DFT results

Compound	Space group	Theory	Average Bader charge of Sr [e]	Average Bader charge of Ag [e]	Average Bader charge of Zn [e]
SrAg3Zn2	Cmcm	DFT-r2SCAN	1.41	-0.50	0.05